Task: estimate the ωB97X-D3(BJ) result for gaseous Mo(OSiF(OSiH3)2)(OH)Cl4.
Answer: magnitude of the dipole moment 0.64 D

Q: What does r2SCAN+rVV10 give for polar orthorhombic ZrO2 (space group 29) with a cation-site Ge fraction of 6.25% ((111) film at +1% biaxial strain, one quasi-random Zr30Ge2O64 cell) (remark: not checked against measurements)?
A: The orientationally averaged static dielectric constant, clamped cell is 27.9, the static dielectric constant normal to the film at fixed strain is 28.7, the mean electronic dielectric constant is 4.99, the static dielectric constant for E ∥ a (long axis), clamped cell is 20.6, the static dielectric constant along b at fixed strain is 30.6 and the ε33^S (static, polar axis c) is 32.5.

Q: What does scalar-relativistic ωB97M-V give for an isolated pair of neutral Mn and La atoms (lowest electronic state found, spin-unrestricted) (remark: unlike r2SCAN's)?
A: The number of unpaired electrons (nα − nβ) at r = 0.4 Å is 2.

Q: What does RPBE//rev-vdW-DF2 give for NHN(a) → NH(a) + N(a) on the Rh(211) facet?
A: The Ea from the adsorbed reactant is 0.46 eV.

Task: estimate the r2SCAN+rVV10 result for F/Ru(0001) with 11.9 F atoms nm⁻² adsorbed on the originally clean surface (0.76 nm² cell).
Answer: mean atoms-in-molecules (AIM) charge by Bader partitioning for added F with Ru coordination number 1 -0.56 e and mean F-Ru bond length for added F bonded to 1 Ru 1.893 Å

Task: estimate the r2SCAN-D4//ωB97X-D3(BJ) result for the gas-phase dissociative electron attachment e⁻ + MoCl2(PMe3)2 → MoCl(PMe3)2⁻ + Cl (remark: not checked against measurements; a ground state's spin is unsure).
Answer: 0 K thermochemical threshold energy 4.01 eV

Task: estimate the scalar-relativistic ωB97M-V result for an isolated neutral He–Ne atom pair (lowest electronic state found, relative to the separate atoms) (remark: the same calculation in r2SCAN missed its lab check on noble gases' repulsion below 80 eV).
Answer: interaction energy ΔE_int at 2 Å 0.122 eV, interaction energy ΔE_int at 2.2 Å 0.044 eV and interaction energy ΔE_int at 2.4 Å 0.014 eV

Q: What does DFT (r2SCAN) give for an O atom (bonded to 2 In and 1 Ga; 3.09 Å from the defect) at an O vacancy holding one H (charge -1; as H on metal; the missing O was bonded to 1 In, 1 Ga and 1 Zn; nearest metals In at 1.6 Å, Ga at 1.7 Å, Zn at 2.5 Å, Zn at 2.7 Å and Ga at 3.7 Å) in amorphous form of InGaZnO4 (remark: such values missed their lab check; a learned potential made the glass; metals trap two of the electrons, and in HSE06 such forms are almost never as stable as charge +1)?
A: The ¹⁷O quadrupole coupling constant (C_Q) is 4.84 MHz and the electric field gradient asymmetry parameter is 0.33.

Q: What does LAK on r2SCAN geometries give for a Zn atom (bonded to 4 O at 1.93 to 2.20 Å) in amorphous GaZnO_x (Ga/Zn = 1/1) (defect-free, quenched sample 2) (remark: such values missed their lab check; a learned potential made the glass)?
A: The nuclear quadrupole coupling constant C_Q of ⁶⁷Zn is 24.2 MHz.

Q: What does PBEsol on rescaled r2SCAN geometries give for the Mg_Al-O_i pair in aluminium (Al) (Fm-3m) (108-site supercell, 3.34 Å apart, sharing 2 host neighbours, O beside 4 Al) (remark: not checked against measurements; takes r2SCAN's k-mesh correction, which is too large for this functional; may not be converged with the k-mesh)?
A: The binding energy of the complex (positive if association is favoured) is -0.004 eV.

Task: estimate the r2SCAN+rVV10 result for the ligand transfer O* + NbF5 → O-NbF4* + F*, which hands F to a top In atom (originally bonded to 5 O) on In2O3 (bixbyite), (111) surface, no adsorbates (1.78 nm² cell).
Answer: zero-point correction to the activation barrier from the adsorbed state 0.01 eV, zero-point contribution to the energy of the transition state above the separated reactants 0.04 eV, ZPVE correction to the adsorption energy before reaction 0.03 eV and ΔE_ZPE for the reaction, from isolated reactants to product 0.02 eV

Task: estimate the RPBE result for Zn5/W(110) (unreacted with the surface) (remark: the same calculation in r2SCAN+rVV10 missed its lab check).
Answer: energy of the heaped or upright form less the flat-lying form 0.83 eV

Q: What does r2SCAN + Boltzmann transport with a constant mean free path give for Y3Pd2 (R-3) (r2SCAN structure) (remark: this method missed its lab check; a lower, magnetic state may exist; the bands' parts of the mean Hall coefficient nearly cancel, so unequal scattering could change even its sign)?
A: The ordinary Hall effect (OHE) coefficient in a weak a-axis magnetic field at 295 K (negative for electrons) is -1.75 ×10⁻¹⁰ m³/C, the weak-field ordinary Hall constant at 295 K for a c-axis field (positive if hole-like) is -0.911 ×10⁻¹⁰ m³/C and the direction-averaged initial slope dρ_H/dB of the ordinary Hall resistivity at 295 K (negative if electron-like) is -1.47 ×10⁻¹⁰ m³/C.

Q: What does r2SCAN + T-matrix and Boltzmann transport give for Mn_Si in zincblende carborundum (charge +1, 2 unpaired electrons, no free-carrier scattering, 1e20 defects/cm³) (remark: this method missed its lab check on dopants that give free carriers; leaves out scattering by the defect's spin or reorientation; may not be converged in the phonon mesh)?
A: The phonon thermal conductivity at 300 K with the defect's mass mismatch but unchanged force constants is 327 W/m·K.

Task: estimate the B3LYP-D4/C-PCM result for the reaction in which H2O2 oxidizes the Si-Si bond of the silicon model cluster Si(SiH3)2(OH)-SiH3 in water (6 further explicit waters, etchant at 1 mol/L, multistep oxidation) (remark: this method missed its lab check).
Answer: free energy difference at 25 °C between the two points that fix the ωB97M-V barrier (upper minus lower) 84.7 kJ mol⁻¹

Task: estimate the rev-vdW-DF2//r2SCAN+rVV10 result for the reaction Mo(NtBu)2(NMe2)2 → Mo(NtBu)2(NMe2)* + NMe2* (Mo(NtBu)2(NMe2)2 = bis(tert-butylimido)bis(dimethylamido)molybdenum) at a full inhibitor layer of aniline (bound by aniline → C6H6N* + ½ H2; 2.6 per nm²) on clean Mo(110) surface (1.54 nm² cell) (remark: not checked against measurements; from a constrained structure, not a true saddle).
Answer: TS energy relative to separated reactants 2.76 eV, ETS − EIS, with the adsorbed state as initial state (IS) 3.52 eV and ΔETS, inhibited minus uninhibited surface, each at its best site 6.77 eV

Q: What does r2SCAN on r2SCAN+rVV10 geometries give for a free-standing (100) film of 5 cation layers cut from monoclinic (P21/c) HfO2 (bare) (remark: not checked against measurements)?
A: The surface energy (mean of both faces) is 2.18 J/m², the total energy relative to the bulk m-phase (P21/c) is 741.5 meV per cation and the absolute difference in E_vac between the top and bottom surfaces is 0.25 eV.

Task: estimate the r2SCAN molecular dynamics result for one impact of a neutral 4 eV Xe atom on clean Pt(111) surface (incident at 45° from the normal, on a line that passes 1.40 Å from Pt at the top and 1.12 Å from Pt at the top, slab at 0 K, depths below the host's highest atom, negative above it) (remark: one trajectory, not a mean).
Answer: projectile depth position (t = 160.8 fs) -1.95 Å, projectile depth position (t = 172.8 fs) -1.94 Å, projectile depth position (t = 244.8 fs) -2.48 Å, projectile depth position (t = 316.8 fs) -3.27 Å, projectile depth position (t = 352.8 fs) -3.67 Å and projectile depth position (t = 424.8 fs) -4.45 Å

Q: What does transition-state theory on HSE06-D3(BJ)//r2SCAN+rVV10 give for the reaction Ru(tmm)(CO)3 → Ru(tmm)(CO)2* + CO (Ru(tmm)(CO)3 = tricarbonyl(trimethylenemethane)ruthenium) at a full inhibitor layer of HCOOH (bound by HCOOH + OH* → CHO2* + H2O; 1.4 per nm²) on methylated amorphous SiO2 as a model for SiOCH, with 2.8 Si–CH3 nm⁻² and 1.4 OH nm⁻² (1.45 nm² cell, gas at 10 Pa) (remark: not checked against measurements; one patch of a glass that a learned potential made; the slab may have a lower form; with estimated vibrations)?
A: The Arrhenius activation energy of the gaseous product's desorption step, 250 °C is 0.22 eV and the log10[k_des(product) (s⁻¹)] at 250 °C is 11.9.

Q: What does RPBE on rescaled r2SCAN geometries give for a free-standing wire, 1.26 nm across and running along [110], of tungsten silicide (WSi2) (I4/mmm) (42 atoms per repeat, as W14Si28) (remark: functionals differ widely on its moments; its moments gain little, and may vanish with more k-points)?
A: The density of states at the Fermi level is 0.525 states/(eV atom).

Q: What does r2SCAN ΔSCF give for the (Si_Ga + Al_Ga) complex in beta-gallia (charge +1, on the Ga site with 6 O at 1.94 to 2.07 Å and the Ga site with 4 O at 1.84 to 1.87 Å, atom: Si with 4 O at 1.65 to 1.66 Å, part of the defect) (remark: such values missed their lab check; the frozen core may make Si's shifts 10 to 20% too large)?
A: The Si 2p XPS chemical shift vs. Si on the Ga site (q = +1) is 0.00 eV, the Si 2p BE shift due to initial-state effects, relative to the Si-on-Ga defect at q = +1 is -0.01 eV and the final-state relaxation contribution to the Si 2p BE shift (reference: Si on the Ga sublattice at charge +1) is 0.01 eV.

Q: What does ωB97M-V/C-PCM//B3LYP-D4 give for the aqueous-phase hydrolysis of the Si-O linkage by H3O⁺ in the Si(OSiH3)2F-OSiH3 cluster representing SiO2 (3 further explicit waters, etchant at 1 mol/L, associative path) (remark: this method missed its lab check; the change with temperature is unreliable; probably too high, as the hydronium must stay beside the bond)?
A: The log₁₀(k_TST/s⁻¹) per bond (80 °C, [etchant] = 1 M) is -4.8 and the log₁₀(k_TST/s⁻¹) per bond (160 °C, [etchant] = 1 M) is -3.4.

Q: What does HSE06-D3(BJ)//r2SCAN+rVV10 give for the reaction [C2H3O2]* + MoO2Br2 → Br* + [C2H3O2]MoO2Br at a full inhibitor layer of acetic acid (bound by AcOH + NH2* → C2H3O2* + NH3; 4.3 per nm²), less one molecule per cell, on NH2/NH-terminated amorphous Si3N4 (4.3 NH2/nm², 4.3 NH/nm²) (1.16 nm² cell) (remark: not checked against measurements; its edge-sharing tetrahedra may be unusually reactive; one patch of a glass that a learned potential made; the slab has a lower form)?
A: The E(separated products) − E(separated reactants) is 0.38 eV.

Task: estimate the ωB97M-V/C-PCM//B3LYP-D4 result for the aqueous cleavage of the Si-O bond of Si-OH at a corner of the cage Si4O6, whose other corners bear H (a cluster model of SiO2) by H3PO4 (3 further explicit waters, etchant at 1 mol/L, associative path) (remark: this method missed its lab check).
Answer: largest free energy barrier at 25 °C measured from the reactants or any preceding minimum 48.9 kJ mol⁻¹ and log₁₀(k_TST/s⁻¹) per bond (25 °C, [etchant] = 1 M) 4.2